Q: What does BEEF-vdW on rev-vdW-DF2 geometries give for an ordered monolayer of the carboxylic acid C5H10O2 (R-COOH → RCOO* + ½ H2, R = butyl) on adsorbate-free Ti(0001) surface (5.39 molecules per nm², 2 per cell) (remark: not checked against measurements; r2SCAN+rVV10's magnetism here may be an artefact)?
A: The φ (uncoated substrate) is 4.53 eV.

Task: estimate the optB88-vdW on rev-vdW-DF2 geometries result for an ordered monolayer of the carboxylic acid C8H8O2 (R-COOH → RCOO* + ½ H2, R = benzyl) on adsorbate-free Cu(111) surface (4.55 molecules per nm², 2 per cell) (remark: not checked against measurements; noisy by about 0.05 eV).
Answer: φ (uncoated substrate) 5.09 eV

Q: What does optB88-vdW on rev-vdW-DF2 geometries give for an ordered monolayer of the carboxylic acid C7H5F9O2 (R-COOH → RCOO* + ½ H2, R = 1H,1H,2H,2H-perfluorohexyl) on adsorbate-free Al(111) surface (2.9 molecules per nm², 1 per cell) (remark: not checked against measurements; noisy by about 0.05 eV)?
A: The φ (uncoated substrate) is 4.20 eV.

Task: estimate the optB88-vdW on rev-vdW-DF2 geometries result for an ordered monolayer of the carboxylic acid C12H22O2 (R-COOH → RCOO* + ½ H2, R = undec-10-enyl) on adsorbate-free Rh(111) surface (4.6 molecules per nm², 2 per cell) (remark: not checked against measurements; noisy by about 0.05 eV).
Answer: φ (uncoated substrate) 5.47 eV